DFT results

Calculations on the ligand transfer F* + AlCl(CH3)2 → Cl* + AlF(CH3)2, which hands Cl to a top Hf atom (originally bonded to 5 F and 3 O) on fluorinated monoclinic HfO2(-111), with 18.3 F per nm² (1.31 nm² cell) with HSE06-D3(BJ)//r2SCAN+rVV10 (remark: r2SCAN+rVV10 missed its lab check on barriers; a lower path may exist; the starting site has a lower form; the surface is metastable, as it has a lower form) yield an activation barrier (from the adsorbed state) of 0.86 eV, a transition-state energy (relative to the separated reactants) of -0.72 eV and a reverse barrier (from the adsorbed products) of 0.36 eV. With optB88-vdW//r2SCAN+rVV10, we obtain for the reaction RuCpEt(CO)2 → Ru(C5H5)Et(CO)* + CO* (RuCpEt(CO)2 = dicarbonyl(cyclopentadienyl)(ethyl)ruthenium) on clean W(110) surface (1.13 nm² of surface per supercell) (remark: r2SCAN+rVV10 missed its lab check on barriers; a higher saddle may lie on the way; an unconfirmed saddle) an activation barrier (from the adsorbed state) of 0.17 eV and a transition-state energy (relative to the separated reactants) of -3.46 eV. With r2SCAN+rVV10, we obtain for the reaction PH3(g) → PH2* + H* (dissociative adsorption; PH2 goes to the Si atom and H to the Ge atom) at the two atoms of one dimer (bare Si and bare Ge) on H-terminated Si(001)-(2×1) except at the reaction site (slab model with a 2.36 nm² lateral cell) (remark: this method missed its lab check on barriers) an activation barrier (from the adsorbed state) of 0.70 eV, a transition-state energy (relative to the separated reactants) of -0.48 eV and a reverse barrier of 1.64 eV. With optB88-vdW//r2SCAN+rVV10, we obtain for the reaction Si-H* + SiH3(NSi2H6) → Si-SiH3* + disilazane on H/Si(100)-(2×1) at one H per dimer atom (1.18 nm² of surface per supercell) (remark: r2SCAN+rVV10 missed its lab check on barriers) an activation barrier (from the adsorbed state) of 1.65 eV and a transition-state energy (relative to the separated reactants) of 1.07 eV. Calculations on the reaction 2 Sb (top layer) → Sb2(g) + a dimer vacancy (desorption of a group V dimer) at the two atoms of one dimer (bare Sb and bare Sb) on clean Si(001)-2×1, strained by +3.0% in its plane (2.51 nm² cell) with r2SCAN+rVV10 (remark: not checked against measurements; no saddle was found) yield an activation barrier of 5.93 eV. With rev-vdW-DF2//r2SCAN+rVV10, we obtain for the reaction O-HfCl3* + iPrOH → O-HfCl2(OiPr)* + HCl (co-reactant's ligand exchange; following O-H* + HfCl4 → O-HfCl3* + HCl; the grafted Hf is bonded to one O and one OH of the surface) on OH-terminated α-cristobalite SiO₂(101), 4.9 single SiOH/nm² (slab model with a 1.63 nm² lateral cell) (remark: r2SCAN+rVV10 missed its lab check on barriers) an activation barrier (from the adsorbed state) of 0.89 eV, a transition-state energy (relative to the separated reactants) of -0.24 eV, a reverse barrier (from the adsorbed products) of 0.10 eV and an overall barrier (largest rise from any state to a later one, desorption included) of 1.11 eV. With RPBE//r2SCAN+rVV10, we obtain for the reaction Bi (adatom) + As (top layer) → Bi (top layer) + As (adatom) (an adatom's exchange into the top layer) on unpassivated clean InAs(110) surface (slab model with a 1.57 nm² lateral cell) (remark: not checked against measurements; a lower path may exist) an activation barrier of 1.02 eV and a reverse barrier of 0.46 eV. Calculations on the etch step (*N)2(*NH)SiF + CHF3(g) → (*N)2SiF2 + *NH(CHF2) (CHF3 breaking the Si-N back bond (to *NH)) on β-Si3N4(0001) with 6.0 NH2 and 6.0 NH per nm² (1.50 nm² cell) with rev-vdW-DF2//r2SCAN+rVV10 (remark: r2SCAN+rVV10 missed its lab check on barriers) yield an activation barrier (from the adsorbed state) of 4.36 eV, a transition-state energy (relative to the separated reactants) of 4.07 eV, a reverse barrier of 1.32 eV and an overall barrier (largest rise from any state to a later one) of 4.36 eV. With RPBE//r2SCAN+rVV10, we obtain for the ligand transfer F* + Al(CH3)3 → CH3* + AlF(CH3)2, which hands CH3 to a top Zn atom (originally bonded to 4 F and 1 O) on fluorinated (10-10)-oriented wurtzite ZnO, fluorine areal density 11.9×10¹⁴ cm⁻² (periodic surface cell, 1.34 nm² in area) (remark: r2SCAN+rVV10 missed its lab check on barriers; a higher saddle may lie on the way; a lower path may exist; the saddle may be that of another motion; the surface is metastable, as it has a lower form) an activation barrier (from the adsorbed state) of -0.07 eV, a transition-state energy (relative to the separated reactants) of -0.03 eV, a reverse barrier (from the adsorbed products) of 0.70 eV and an overall barrier (largest rise from any state to a later one, desorption included) of 0.37 eV. With rev-vdW-DF2//r2SCAN+rVV10, we obtain for the reaction N2H4 → NHNH2* + H* (dissociative adsorption) on (2×2) oxygen-covered Ru(0001) surface at 1/4 monolayer coverage in hcp sites (slab model with a 1.01 nm² lateral cell) (remark: r2SCAN+rVV10 missed its lab check on barriers) an activation barrier (from the adsorbed state) of 0.43 eV, a transition-state energy (relative to the separated reactants) of -1.23 eV and a reverse barrier of 0.04 eV. Calculations on the reaction SiH4(g) → SiH3* + H* (dissociative adsorption; SiH3 goes to the Ge rest atom and H to the Ge adatom) at an adatom and the nearest rest atom (bare Ge and bare Ge) on clean Ge(111)-2×2 adatom surface (slab model with a 1.66 nm² lateral cell) with HSE06-D3(BJ)//r2SCAN+rVV10 (remark: r2SCAN+rVV10 missed its lab check on barriers) yield an activation barrier (from the adsorbed state) of 0.82 eV, a transition-state energy (relative to the separated reactants) of 0.45 eV, a reverse barrier of 1.55 eV and an overall barrier (largest rise from any state to a later one) of 0.82 eV. Calculations on the reaction Al (adatom) + As (top layer) → Al (top layer) + As (adatom) (an adatom's exchange into the top layer) on otherwise bare Si(001)-2×1 surface with a full top layer of As atoms (slab model with a 2.36 nm² lateral cell) with rev-vdW-DF2//r2SCAN+rVV10 (remark: not checked against measurements; a lower path may exist) yield an activation barrier of 1.32 eV and a reverse barrier of 0.86 eV. Calculations on the reaction O-H* + O-AlMe2* → (O)2AlMe* + CH4 (later ligand exchange; following O-H* + AlMe3 → O-AlMe2* + CH4; the grafted Al is bonded to one O and one OH of the surface) on hydroxylated α-Al2O3(0001), with 15.3 bridging OH per nm² (1.37 nm² cell) with RPBE//r2SCAN+rVV10 (remark: r2SCAN+rVV10 missed its lab check on barriers) yield an activation barrier of 0.77 eV and a reverse barrier (from the adsorbed products) of 2.26 eV.